Computed values

We ran rev-vdW-DF2 on the reaction MoCp(CO)2(NO)* → Mo(cyclo[CCHCHCHCH])(CO)2(NO)* + H* on Mo(321) precovered with 10.8 NH per nm² (periodic surface cell of 1.67 square nanometres) (remark: this method missed its lab check on clean surfaces' barriers; the barrier may be far too high, as the path may not begin at the reactant's lowest pose) and found that its energy of the transition state relative to the gas-phase reactant is -0.41 eV.